We ran HISS on vanadium (V, which isn't a vacancy) on Si's site next to a vacancy of Si in 4H-SiC (P63mc) (on the hexagonal site of Si and the quasi-cubic site of Si, net spin 2 μB at charge -1 and 1 μB at charge -2) (remark: the spin is unsure; this method missed its lab check) and found that its (-2/-1) CTL above the VBM is 2.65 eV and its (-2/-1) CTL below the CBM is 1.03 eV.